First-principles data

HSE06 ΔSCF on r2SCAN+rVV10 geometries gives a Si atom (bonded to H and 3 C) of intact adsorbed SiHMe3 on dried amorphous SiO2, with strained, exposed Si and 1.4 free OH per nm² (coverage 0.69 per nm²) (remark: its lab check passed, but had no case like this; one small patch, and a learned potential made the glass; the surface is metastable, as it has a lower form; at best metastable, as a reacted form is lower) a core-level Si 2p3/2 binding energy (from the vacuum level of the adsorbate-free surface, calibrated to one measured line) of 107.14 eV and a core-level Si 2p3/2 binding-energy shift (relative to the substrate's own line) of -1.71 eV.

RPBE ΔSCF on r2SCAN+rVV10 geometries gives a surface Si atom (bonded to 3 Co and Si, and to N of the adsorbate; level with the adsorbate-free surface's top heavy atom) beside intact adsorbed Sn(NMe2)4 on uncovered (111) face of CoSi₂ with a terminal silicon–cobalt–silicon trilayer (adsorbed at a surface density of 0.91 × 10¹⁴ per cm²) (remark: its lab check passed, but had no case like this; partly dissociated, with a bond stretched by over 18%; at best metastable, as a reacted form is lower) a core-level Si 2p3/2 binding energy (from the Fermi level, calibrated to one measured line) of 99.44 eV and a core-level Si 2p3/2 binding-energy shift (relative to the substrate's own line) of -0.06 eV.

r2SCAN ΔSCF on r2SCAN+rVV10 geometries predicts that a Si atom (bonded to N and 3 C; one of 2 alike) of intact adsorbed SiMe3(NHSiMe3) on bare, unpassivated (1̄11) surface of the monoclinic polymorph of HfO₂ (adsorbed at a surface density of 0.76 × 10¹⁴ per cm²) (remark: its lab check passed, but had no case like this; at best metastable, as a reacted form is lower) has a core-level Si 2p3/2 binding energy (from the vacuum level of the adsorbate-free surface, calibrated to one measured line) of 106.38 eV.

r2SCAN ΔSCF on r2SCAN+rVV10 geometries predicts that a Si atom (in Cl3Si; bonded to 3 Cl, and to O of the surface) of reacted SiCl4 (split into Cl3Si (on O) and Cl (on Zn)) on hydroxylated wurtzite ZnO(0001) (5.6 bridging OH/nm²) (adsorbed at a surface density of 0.92 × 10¹⁴ per cm²) (remark: its lab check passed, but had no case like this; the slab has an unscreened polarization field; the slab's own field lowers the top's lines by roughly 0.2 eV against the substrate's; other products may be lower) has a core-level Si 2p3/2 binding energy (from the vacuum level of the adsorbate-free surface, calibrated to one measured line) of 106.48 eV.

PBEsol ΔSCF on r2SCAN+rVV10 geometries predicts that a surface Si atom (bonded to 4 Ni and Si, and to B of the adsorbate; 0.1 Å above the adsorbate-free surface's top heavy atom) beside reacted BF3 (split into BF2 (on Si) and F (on Si)) on clean (010)-oriented NiSi surface (Pnma convention, b shorter than a and c) (adsorbed at a surface density of 0.89 × 10¹⁴ per cm²) (remark: its lab check passed, but had no case like this; the thin slab distorts; the surface is metastable, as it has a lower form; other products may be lower) has a core-level Si 2p3/2 binding energy (from the Fermi level, calibrated to one measured line) of 99.18 eV and a core-level Si 2p3/2 binding-energy shift (relative to the substrate's own line) of -0.59 eV.

PBEsol ΔSCF on r2SCAN+rVV10 geometries predicts that a surface Si atom (bonded to H and 3 Si, and to Al of the adsorbate; 0.4 Å below the adsorbate-free surface's top heavy atom) beside intact adsorbed AlHMe2 on bare Si(100), with buckled dimers (p(2×2)) (coverage 0.85 per nm²) (remark: its lab check passed, but had no case like this; at best metastable, as a reacted form is lower) has a core-level Si 2p3/2 binding energy (from the vacuum level of the adsorbate-free surface, calibrated to one measured line) of 105.15 eV and a core-level Si 2p3/2 binding-energy shift (relative to the substrate's own line) of 0.81 eV.

PBEsol ΔSCF on r2SCAN+rVV10 geometries predicts that a Si atom (bonded to 4 C) of intact adsorbed SiMe4 on Ru(0001) surface with a 1/4 ML p(2×2) oxygen adlayer in hcp hollow sites (adsorbed at a surface density of 0.99 × 10¹⁴ per cm²) (remark: its lab check passed, but had no case like this; the hole is probably overscreened in this small cell) has a core-level Si 2p3/2 binding energy (from the Fermi level, calibrated to one measured line) of 99.94 eV.

r2SCAN ΔSCF on r2SCAN+rVV10 geometries predicts that a surface Si atom (bonded to 3 N, and to O of the adsorbate; 2.2 Å below the adsorbate-free surface's top heavy atom) beside reacted butanal (inserted into a surface Si-N bond) on amorphous Si3N4 with 4.3 NH2 and 4.3 NH per nm² (coverage 0.86 per nm²) (remark: its lab check passed, but had no case like this; one small patch, and a learned potential made the glass; the surface is metastable, as it has a lower form; other products may be lower) has a core-level Si 2p3/2 binding energy (from the vacuum level of the adsorbate-free surface, calibrated to one measured line) of 105.22 eV, a core-level Si 2p3/2 binding-energy shift (relative to the substrate's own line) of -0.02 eV, an initial-state part of the Si 2p3/2 shift (relative to the substrate's own line) of -0.18 eV and a final-state (screening) part of the Si 2p3/2 shift (relative to the substrate's own line) of 0.16 eV.